Simulation summary

Calculations on Sn3Zr5 (space group P63/mcm, hexagonal) (r2SCAN-optimized geometry) with r2SCAN with spin–orbit coupling yield a mean Fermi velocity vF of 3.55 ×10⁵ m/s.

Calculations on a Ru substitutional (Ru_Mo) in Mo (space group Im-3m, cubic) with DFT-r2SCAN (remark: not checked against measurements) yield a heat of solution of Ru from bulk ruthenium of 0.62 eV.

With PBE0-D3(BJ), we obtain for the gas-phase reaction Zn(tBu)2 → ZnH(tBu) + Me2C=CH2 (remark: not checked against measurements) an enthalpy of activation at 298 K (one step) of 181.7 kJ/mol and a molar entropy of activation for one step at 298 K and 1 bar of 10 J/(mol K).

Calculations on the reaction Al* + 3 F* + 3 SiCl4(g) → Al vacancy + AlCl3(g) + 3 SiFCl3(g) at a top Al atom (originally bonded to 5 F) on α-AlF3(11-20) surface (A = 1.39 nm² per surface cell) with RPBE//r2SCAN+rVV10 (remark: r2SCAN+rVV10 missed its lab check on which materials etch) yield an overall ΔE per removed atom of 1.47 eV.

With optB88-vdW//rev-vdW-DF2, we obtain for the dissociation of adsorbed SiCl(CH3)2 into adsorbed Si(CH3)2 and Cl on Ni(111) (remark: the same calculation in rev-vdW-DF2 missed its lab check) an activation energy (Ea) relative to the adsorbed reactant state of 0.07 eV.

Calculations on a surface N atom (bonded to 2 Si, and to Al of the adsorbate; 1.4 Å below the adsorbate-free surface's top heavy atom) beside the adsorbed product of the step N-AlMe(OiPr)* + NH3 → N-Al(NH2)(OiPr)* + CH4 (earlier: AlMe2(OiPr) monomer binds at N-H and loses Me as CH4) on Si3N4(0001) (β phase, NH2: 6.0 nm⁻², NH: 6.0 nm⁻²) (coverage = 0.67/nm2) with r2SCAN on r2SCAN+rVV10 geometries (remark: the product may have lower forms) yield an atoms-in-molecules (AIM) charge on N in the ground state of -2.31 e and a Bader charge of N with the core hole (hole charge included) of -1.71 e.

With r2SCAN+rVV10, we obtain for the reaction SiH3CH3(g) → SiH2CH3* + H* (dissociative adsorption; SiH2CH3 goes to the C atom and H to the Si atom) at the two atoms of one dimer (bare Si and bare C) on bare Si(001)-2×1 surface (lateral cell area of 2.36 nm²) a length of the newly formed Si-C bond in the product of 1.91 angstrom and a length of the newly formed H-Si bond in the product of 1.49 angstrom.

With rev-vdW-DF2, we obtain for CH3CH2CH2CH2/NbSi2(10-12) (Si-terminated) a net QTAIM charge on the adsorbate of -0.65 e, an adsorption-induced work function change at a coverage of one adsorbate per 1.53 nm² of -0.41 eV and a maximum harmonic vibrational wavenumber of the adsorbate of 3014 cm⁻¹.

Calculations on the band of the bend of OH bonded to Si (mixed with the motion of the slab's own bonds; Si-O stretch of OH bonded to Si; the 3rd highest in wavenumber of 3 such; one mode per cell) at the reacting site after the step Mo(CO)6 → Mo(CO)5* + CO on α-cristobalite SiO2(101) with 4.9 single silanols per nm² (1.6 nm² cell) with DFT-PBEsol (remark: such values missed their lab check in r2SCAN+rVV10; the product may have lower forms; less sure, as it couples to atoms that were held) yield a harmonic vibrational frequency of 811 cm⁻¹.

Calculations on the gas-phase dissociative electron attachment e⁻ + P(O)H → PO + H⁻ with CCSD(T)//ωB97X-D3(BJ) (remark: not checked against measurements) yield a thermochemical onset at 0 K of 2.07 eV.

Calculations on an O vacancy holding two H in amorphous In-Ga oxide (In:Ga = 2:1) (mean over sites) with HSE06 (relaxed in HSE06) (remark: a learned potential made the glass; not checked against measurements; the RPA puts such levels lower in energy) yield a (2+/0) charge transition level below the CBM of -0.87 eV and a (+2/0) charge transition level below the conduction band minimum, after any downhill hop in each charge state of -0.84 eV.

Calculations on the gas-phase dissociative ionization e⁻ + AlMe3(CO) → AlMe2(CO) + CH3⁺ + 2 e⁻ with PBE0-D3(BJ)//ωB97X-D3(BJ) (remark: not checked against measurements) yield a thermochemical onset at 0 K of 12.78 eV.

With PBEsol ΔSCF on HSE06 geometries, we obtain for an O atom (bonded to 1 Si at 1.67 Å, 1 Zr at 2.03 Å and 1 Hf at 2.32 Å; 2.0 Å from the defect's centre; 0.1 Å into the amorphous SiO2 from the interface) at an O vacancy (charge 0; 0.3 Å into the orthorhombic Hf0.5Zr0.5O2 from the interface) in a stack of orthorhombic Hf0.5Zr0.5O2(100)/amorphous SiO2 stack (remark: atoms' shifts narrowly missed their lab check; one small model of the interface; the alloy is an ordered stand-in) a XPS binding-energy shift of O 1s from the same atom's defect-free value of -0.31 eV, an initial-state O 1s binding energy shift relative to the same atom in the defect-free structure of 0.00 eV and a screening part of the defect-induced O 1s core-level shift (same atom, with vs. without the defect) of -0.31 eV.

Calculations on a Pt–O defect pair (Pt_Si–O_i) in Si (charge -1, spin 1/2, about Cs symmetry, nucleus: Si with 1 Pt at 2.29 Å and 3 Si at 2.32 to 2.40 Å, 2.29 Å from the atom with the most spin) with DFT-HSE06 (remark: sensitive to the k-mesh; rough, as it's sensitive to the k-mesh; the isotropic part lacks core polarization) yield a ²⁹Si HFC Axx (principal value of smallest magnitude) of 20.3 MHz, a ²⁹Si principal hyperfine coupling constant (intermediate in magnitude) of 21.3 MHz and a largest-magnitude principal value of the ²⁹Si hyperfine tensor of 21.7 MHz.

With CCSD(T)//PBE0-D3(BJ), we obtain for the gas-phase reaction SnCl2(PMe3) → SnCl2 + PMe3 (remark: not checked against measurements) an enthalpy of bond dissociation at 298 K of 101.0 kJ/mol.

Calculations on the gas-phase dissociative ionization e⁻ + AuMe(CO) → AuMe⁺ + CO + 2 e⁻ with ωB97M-V//ωB97X-D3(BJ) (remark: not checked against measurements) yield a thermochemical onset at 0 K of 10.62 eV.

Calculations on decomposition of adsorbed Al(CH2CHCH2)(C2H5)2 to adsorbed Al(CH2CHCH2)(C2H5) and adsorbed C2H5 on Al/Co-terminated CoAl(110) with r2SCAN+rVV10//rev-vdW-DF2 (remark: this method puts whole depositions too far uphill; a bond is so stretched that an adsorbate may be little more than its pieces; the slab's lower magnetic state isn't used) yield an energy change of the surface reaction, each species adsorbed on its own of -0.61 eV.

Calculations on an N vacancy near the interface of Si3N4 on polar GaN surfaces (6.0 Å into GaN from interface 2, N-face GaN (000-1) / Si3N4, 4-fold Ga coordination) with TASK (remark: one site in one model; the same calculation in HSE06 missed its lab check) yield a defect effective U parameter centered on charge state +2 of -0.12 eV, a defect effective U parameter centered on charge state +1 of 2.82 eV and a defect effective U parameter centered on charge state 0 of 0.00 eV.

With DFT-r2SCAN, we obtain for a fluorite CoSi2(100) slab with 8.0 O atoms per nm² placed at random on its Si-terminated surface and then annealed (2-sample average, 113 Å² lateral cell) (remark: the bare face reconstructs in this cell) an average Si–O bond length between deposited atoms and the substrate of 1.71 angstrom.

Calculations on In at the Σ9 (221)[1-10] symmetric tilt grain boundary in fcc Cu (one solute atom per 0.77 nm²) with DFT-PBEsol (remark: only its sign in r2SCAN was checked against measurements) yield an effect of solute on work of separation, per solute atom, Rice-Wang (positive = cohesion-enhancing, negative = embrittling), without solute rearrangement to other surface sites of -0.79 eV.

Calculations on an In atom (bonded to 5 O; 3.54 Å from the defect) at an O vacancy holding two H (charge +2; as one H on metal and a hydroxyl; the missing O was bonded to 3 In; nearest metals In at 1.8 Å, In at 2.5 Å, In at 2.7 Å, Zn at 3.3 Å and In at 3.5 Å) in non-crystalline In–Ga–Zn oxide with [In]:[Ga]:[Zn] = 3:1:1 with LAK on r2SCAN geometries (remark: such values missed their lab check, which had only other elements; a learned potential made the glass) yield a nuclear quadrupole interaction constant C_Q(¹¹⁵In) of -254 MHz.

With ωB97M-V//r2SCAN+rVV10, we obtain for GeCl4 adsorbed on hydroxylated α-Al2O3(0001), with 15.3 bridging OH per nm² (coverage 0.73 per nm², intact) (remark: not checked against measurements) an electronic adsorption energy ΔE_ads, exothermic negative of -0.53 eV.

Calculations on a Zn atom (bonded to 5 O at 1.92 to 2.37 Å) in amorphous In-Ga-Zn oxide (In:Ga:Zn = 1:2:1) (defect-free, quenched sample 3) with DFT-r2SCAN (remark: such values missed their lab check; a learned potential made the glass) yield a C_Q(⁶⁷Zn) of -18.4 MHz and a ηQ of 0.76.

With RPBE//rev-vdW-DF2, we obtain for an adlayer of atomic Br on Si-terminated HfSi(210) (axes b < c < a) (1.07 nm² cell) (remark: not checked against measurements) an adlayer formation energy per adsorbate at 0.9/nm², with gas-phase Br2 as the reference state of -1.97 eV, an adlayer formation energy per adsorbate at 1.9/nm², with gas-phase Br2 as the reference state of -1.95 eV, an adlayer formation energy per adsorbate at 2.8/nm², with gas-phase Br2 as the reference state of -1.91 eV, an adlayer formation energy per adsorbate at 3.7/nm², with gas-phase Br2 as the reference state of -1.89 eV, an adlayer formation energy per adsorbate at 5.6/nm², with gas-phase Br2 as the reference state of -1.63 eV and an adlayer formation energy per adsorbate at 6.5/nm², with gas-phase Br2 as the reference state of -1.52 eV.